Calculated properties

Within a test of r²SCAN+U's magnetic order (no splitting calculated), LiCrGeO4 [Cmcm, No. 63] is found to have a HSE06 mean altermagnetic band splitting of 0.000 eV.
Cs2MnP2 [Ibam, No. 72] was studied in GGA-PBE, where its largest atom-resolved magnetic moment equals 1.69 μB, its spontaneous magnetization equals 0.03 T, its Fermi-level spin polarization magnitude equals 31 % and its energy by which FM order is favored over the best competing order equals -26 meV per magnetic atom.
TmAg3Zn2 [C2221, No. 20] was studied in the learned potential PET-OMat, at its own relaxed structure and not DFT's, where its volume after relaxation with a machine learning potential equals 18.17 Å³/atom, its formation energy ΔEf with structures relaxed and evaluated by a machine-learned interatomic potential equals -0.251 eV atom⁻¹ and its formation energy with respect to competing phases, with relaxations and energies from the same ML interatomic potential equals -12 meV per atom.
Within r²SCAN+rVV10, PbSnS2 [P21/m] is found to have a calculated density of 6.39 g/cm^3, an energy relative to competing phases of 15 meV per atom and a cohesive energy (E_coh) of 3.76 eV atom⁻¹. In experiments on PbSnS2 (teallite, Pnma), the density is 6.36 g/cm³.